reaction Ir(EtCp)(cod)* + O* → Ir(cyclo[C(CH2CH2)CHCHCHCH])(cod)* + OH* on Ir(100), cod: 1,5-cyclooctadiene; optB88-vdW//rev-vdW-DF2 (remark: the same calculation in rev-vdW-DF2 missed its lab check; a lower path, on which other bonds change too, may exist); activation barrier from the separately adsorbed reactants 1.11 eV